Computed values

crystal & symmetry & case & theory & remark & result \\
\hline
tetragonal NaAcPb2S4 & No. 139 & - & optB88-vdW & - & hole conductivity effective mass (directional harmonic mean) 0.164 m0 \\
BaSrAlNbO6 & F-43m & - & LDA & - & mean atomic volume 11.8 Å³/atom \\
Al$_{5}$As$_{6}$Ga & Pmm2, orthorhombic & - & DD-PBE0 & - & calculated E$_{g}$ 1.93 eV \\
Al$_{2}$VZr & P4/mmm, tetragonal & - & r2SCAN & - & calculated E$_{g}$ 0.00 eV \\
AlHf$_{2}$N MAX phase & - & - & MACE-MPA-0 (machine-learned potential) & - & enthalpy of formation -1.08 eV per atom \\
AsGa$_{3}$N$_{2}$ & P3m1, trigonal & -1% biaxial strain in the (10-10) plane & PBEsol & - & electronic DOS in a window of about ±0.4 eV centered on the Fermi energy 0.129 states/eV per atom; strain energy 1.588 meV/atom; avg. in-plane stress (+ = tension) -2.020 GPa \\
Ag$_{2}$Au$_{3}$In & P-6m2, hexagonal & - & PET-OMAD-S (machine-learned potential) & - & enthalpy of formation 0.02 eV per atom \\
AlCuIrPd & F-43m, cubic & +0.5% uniaxial strain along [110] & HSE06 & without LO-TO splitting & maximum zone-center phonon frequency (no LO-TO splitting) 294 cm-1 \\
GaTa$_{3}$ & Pm-3n, cubic & - & HSE06 & - & calculated E$_{g}$ 0.00 eV \\
CaGeLa$_{2}$N & P4/mmm, tetragonal & - & revTPSS & doubtful: it includes the strain energy of another functional's geometry & enthalpy of formation -0.95 eV per atom \\
Ca$_{3}$O$_{4}$V & P2/c, monoclinic & - & PBEsol & doubtful & m$_{e}$* 0.99 m0 \\
H$_{6}$Li$_{2}$O$_{6}$Pt & P-3, trigonal & -0.75% biaxial strain in the (0001) plane & r²SCAN+D3(BJ) & - & lowest zone-centre optic mode frequency (negative when imaginary) 186.1 cm-1 \\